Computed values

[PET-OMat-S (machine-learned potential)] hexagonal Mg6ZnIn2 (space group P-62m), neutral V_In, pure-element reservoirs, 27-atom supercell: defect formation energy = 1.01 eV